Calculations on the reaction H2S(g) → S(surface) + H2(g) on initially bare Ir(100), after adsorbing 6.8 S per nm² (1.18 nm² cell) with rev-vdW-DF2//r2SCAN+rVV10 (remark: r2SCAN+rVV10 missed its lab check) yield a ΔEr averaged over coverage from 0 to this value of -2.56 eV.